We ran HSE06 (partly with r2SCAN force constants) + T-matrix and Boltzmann transport on Zr on In's site in bixbyite In2O3 (Ia-3) (C2-symmetric In site, charge +1, no free-carrier scattering, 1e20 defects/cm³) (remark: the same calculation in r2SCAN missed its lab check on dopants that give free carriers; the defect's scattering is probably a little low) and found that its mode-averaged phonon-defect scattering rate at ν = 0.5 THz is 0.0032 ns⁻¹, its mode-averaged phonon-defect scattering rate at ν = 1 THz is 0.056 ns⁻¹, its mode-averaged phonon-defect scattering rate at ν = 1.5 THz is 0.31 ns⁻¹, its mode-averaged phonon-defect scattering rate at ν = 2 THz is 1.1 ns⁻¹, its mode-averaged phonon-defect scattering rate at ν = 3 THz is 11 ns⁻¹ and its mode-averaged phonon-defect scattering rate at ν = 4 THz is 17 ns⁻¹.
We ran transition-state theory on ωB97M(2)//PBE0-D3(BJ) on the gas-phase reaction Sr(OtBu)2 → Sr(OH)(OtBu) + Me2C=CH2 (remark: not checked against measurements) and found that its log10 of the high-pressure-limit rate constant in s⁻¹ at 200 °C is -15.7, its log10 of the high-pressure-limit rate constant in s⁻¹ at 300 °C is -10.7 and its log10 of the high-pressure-limit rate constant in s⁻¹ at 400 °C is -7.1.
When the gas-phase reaction InMe2Br → InMeBr + Me is calculated with a collision-limit estimate on ωB97M-V//PBE0-D3(BJ) (remark: not checked against measurements), the upper bound on log10(k∞/s⁻¹) at 200 °C is -10.8, the upper bound on log10(k∞/s⁻¹) at 300 °C is -5.7 and the upper bound on log10(k∞/s⁻¹) at 400 °C is -2.2.
We ran HSE06-D3//r2SCAN+rVV10 on acetylacetone (enol) adsorbed on amorphous SiO2 with 2.1 OSiMe3 and 2.1 OH per nm² (coverage 0.69 per nm², reacted: C6H11O2 (with CH3 from the surface, on Si)) (remark: not checked against measurements; one small patch, and a learned potential made the glass; the surface is metastable, as it has a lower form; other products may be lower) and found that its E_ads for reactive adsorption from the gas phase (negative if exothermic) is -1.12 eV.
We ran r2SCAN ΔSCF on r2SCAN+rVV10 geometries on an O atom (in C3H5O2; bonded to C, and to Ta of the surface; one of 2 alike) of reacted EtCOOH (split into C3H5O2 (on Ta) and H (on Ta)) on clean (100) facet of the cubic polymorph of TaN (distorted structure) (adsorbed at a surface density of 0.65 × 10¹⁴ per cm²) (remark: not checked against measurements; the thin slab distorts; the surface is metastable, as it has a lower form; the slab is probably too thin, so it may be 0.4 eV off; other products may be lower) and found that its core-level O 1s binding-energy shift (relative to O bonded to C in gaseous EtCOOH, after adding the adsorbate-free surface's work function) is -2.26 eV, its initial-state part of the O 1s shift (relative to O bonded to C in gaseous EtCOOH, after adding the adsorbate-free surface's work function) is 0.75 eV and its final-state (screening) part of the O 1s shift (relative to O bonded to C in gaseous EtCOOH, after adding the adsorbate-free surface's work function) is -3.01 eV.
When diffusion of interstitial H in vanadium nitride V2N (P-31m) is calculated with RPBE on rescaled r2SCAN geometries (remark: not checked against measurements; reaching this path from the most stable site may cost more), the classical (001) in-plane migration barrier (no ZPE) is 0.63 eV and the energy barrier to diffusion parallel to the (001) plane with zero-point vibrational energy from r2SCAN is 0.69 eV.
We ran r2SCAN on an O atom (bonded to 1 In, 1 Ga and 1 Zn; to 1 In, 1 Ga and 2 Zn without the defect; 2.49 Å from the defect) at interstitial H (charge +1; as a hydroxyl; nearest metals Ga at 2.4 Å, Zn at 2.5 Å, Zn at 2.6 Å, Zn at 3.1 Å and Ga at 3.2 Å) in a-In–Ga–Zn–O with cation ratio In:Ga:Zn = 5:1:3 (remark: not checked against measurements; a learned potential made the glass; includes a lasting rearrangement of the glass; without the cell's charged background, about 0.2 eV higher per unit of positive charge; with the core hole its sign may differ) and found that its initial-state O 1s core-level binding energy shift relative to the O average in the defect-free film is 0.30 eV and its O 1s binding energy shift in the initial-state approximation, relative to the same atom without the defect is -0.11 eV.
When a Ga atom (bonded to 4 O; 2.98 Å from the defect) at interstitial H (charge -1; as a hydroxyl; nearest metals In at 2.4 Å, Ga at 2.5 Å, In at 2.5 Å, In at 2.7 Å and Ga at 3.0 Å) in amorphous In-Ga oxide (In:Ga = 1:1) is calculated with r2SCAN (remark: such values missed their lab check; a learned potential made the glass; metals trap two of the electrons, and in HSE06 such forms are almost never as stable as charge +1; includes a lasting rearrangement of the glass), the ⁷¹Ga NMR quadrupolar coupling parameter C_Q is -13.3 MHz and the quadrupole asymmetry parameter η is 0.52.
We ran transition-state theory on HSE06-D3(BJ)//r2SCAN+rVV10 on the reaction Si3H8(g) + H* → SiH3* + Si2H6(g) (exchange with a surface group; the molecule's Si atom gives one of its own H atoms to the leaving group, and takes the surface's) at a surface Si atom on hydrogen-passivated silicon (001) 2×1 surface at −1.5% strain parallel to the surface (2.29 nm² simulation cell) (remark: not checked against measurements; a higher saddle may lie on the way) and found that its log10 of the surface reaction rate constant in s⁻¹, starting from the adsorbed state, at 800 °C is 3.8 and its log10 of the surface reaction rate constant in s⁻¹, starting from the adsorbed state, at 1000 °C is 5.3.
We ran PBE0-D3(BJ) on gaseous [AlCl2(OiPr)]2 and found that its d(Al-Cl), centre to ligand is 2.098 Å, its d(Al-O), centre to ligand is 1.815 Å, its central Al atomic charge from intrinsic atomic orbitals is 1.12 e, its Bader charge of the central Al atom is 2.49 e and its separation of the two central atoms is 2.739 Å.
When the removal of one surface atom as AlF3(g) on initially bare Al(110), after adsorbing 17.8 F per nm² (0.90 nm² cell) is calculated with rev-vdW-DF2//r2SCAN+rVV10 (remark: not checked against measurements; a rebuilt layer, which a real surface needn't reach; an upper bound), the minimum removal energy over the sites sampled, any ligands coming from the surface is 3.58 eV.
We ran transition-state theory on CCSD(T)//PBE0-D3(BJ) on the gas-phase reaction Ti(C5Me5)(OMe)3 → Ti(C5Me5)H(OMe)2 + HCHO (remark: not checked against measurements) and found that its log10 of the high-pressure-limit rate constant in s⁻¹ at 200 °C is -13.0, its log10 of the high-pressure-limit rate constant in s⁻¹ at 300 °C is -8.5 and its log10 of the high-pressure-limit rate constant in s⁻¹ at 400 °C is -5.3.
When the gas-phase dissociative ionization e⁻ + GeEt4 → GeEt3⁺ + C2H5 + 2 e⁻ is calculated with PBE0-D3(BJ)//ωB97X-D3(BJ) (remark: not checked against measurements), the reaction threshold energy from thermochemistry at 0 K is 9.17 eV.
We ran PBEsol (partly with r2SCAN force constants) + T-matrix on the Ga_{C} defect in 3C-SiC (net charge -1 e) (remark: not checked against measurements; the defect's scattering is probably a little low; a weak resonance can come from the cell's size) and found that its phonon frequency at the scattering resonance is 4.5 THz.
We ran HSE06 on r2SCAN geometries (VASP) on Sn substituting for Ga at the (111) coherent twin boundary in gallium arsenide GaAs (F-43m) (rotation-type twin, net charge +1, vs. the equivalent bulk site on whichever side of the polar fault is lower in energy) (remark: not checked against measurements; uncertain by about 0.005 eV from the potential step across the fault) and found that its segregation energy E_seg (negative if favourable) in locally hexagonal stacking, 1.2 Å from the fault centre on the anion-face side is -0.023 eV and its segregation energy in a cubic-stacked layer 2.0 Å from the fault centre towards the cation face is -0.014 eV.
We ran LDA on gallium-doped wurtzite Al0.83Sc0.17N (8.33% of cation sites) (zero stress, one Al36Sc8Ga4N48 special quasirandom structure (SQS), single-domain) (remark: the same calculation in r2SCAN+rVV10 missed its lab check) and found that its piezo coefficient d33 is 11.5 pm/V, its piezo coefficient d31 is -4.5 pm/V, its piezo coefficient d15 is -3.2 pm/V and its d33,f (clamped film, along c) is 7.31 pm/V.